Simulation summary

When orthorhombic La₂WO₆ [#31] is calculated with r²SCAN+rVV10, the hole effective mass (harmonic mean over directions) is 2.677 mₑ.
We ran DFT-PBEsol on monoclinic Ba₂Bi₂O₅ [#14] (at p = 4.5 GPa) and found that its hole effective mass (harmonic mean over directions) is 1.416 mₑ.